| crystal | symmetry | functional | result |
|---|---|---|---|
| La2MgCu4Si3 | P-4m2 | r²SCAN | interband ε2 (0.5 eV) 44; interband ε2 (0.75 eV) 38; interband ε2 (1 eV) 27; interband ε2 (1.25 eV) 19; interband ε2 (1.5 eV) 17; interband ε2 (2 eV) 14 |
| Ti8Bi | I4/mmm, no. 139 | r²SCAN | interband ε2 (0.5 eV) 47; interband ε2 (0.75 eV) 51; interband ε2 (1 eV) 44; interband ε2 (1.25 eV) 38; interband ε2 (1.5 eV) 30; interband ε2 (2 eV) 19 |
| Y5Pt2Ge5 | C2/m, no. 12 | r²SCAN | interband ε2 (3 eV) 14; interband ε2 (5 eV) 9.1 |
| ScRuPtIn | F-43m, no. 216 | r²SCAN | interband ε2 (0.5 eV) 49; interband ε2 (0.75 eV) 47; interband ε2 (1 eV) 43; interband ε2 (1.25 eV) 35; interband ε2 (1.5 eV) 24; interband ε2 (2 eV) 15 |
| Mg3Ag3In2 | Pmmn, no. 59 | r²SCAN | interband ε2 (3 eV) 9.2; interband ε2 (5 eV) 1.7 |
| ZrNi2Pt | Cmcm | r²SCAN | interband ε2 (0.5 eV) 24; interband ε2 (0.75 eV) 26; interband ε2 (1 eV) 27; interband ε2 (1.25 eV) 41; interband ε2 (1.5 eV) 43; interband ε2 (2 eV) 33 |
| Ni3InSn5 | P6/mmm, no. 191 | r²SCAN | interband ε2 (0.5 eV) 100; interband ε2 (0.75 eV) 64; interband ε2 (1 eV) 49; interband ε2 (1.25 eV) 43; interband ε2 (1.5 eV) 35; interband ε2 (2 eV) 21 |
| Sr6Pd2Zn | P-31m, no. 162 | r²SCAN | interband ε2 (0.5 eV) 65; interband ε2 (0.75 eV) 44; interband ε2 (1 eV) 31; interband ε2 (1.25 eV) 19; interband ε2 (1.5 eV) 17; interband ε2 (2 eV) 7.2 |